Simulation summary

rhombohedral LaAlO3 (R-3c), O vacancy by HSE (remark: shallow levels aren't counted) => highest stable charge state 2 e, min. stable charge state 0 e